Simulation summary

When TiSn2S2Se4 (space group P3m1) is calculated with CHGNet 0.3.0+D3(BJ) (machine-learned potential), the volume is 22 Å3/atom. We ran PET-OMat-S+D3(BJ) (machine-learned potential) on Mo4SSe3Te4 (space group P3m1) (+0.8% (0001) biaxial strain) and found that its volume is 22 Å3/atom.